Calculated properties

L12 Fe3Ga (Pm-3m, no. 221) (elements: metals) was studied in r2SCAN, where its minimum site-exchange energy of two unlike atoms equals 1.33 eV.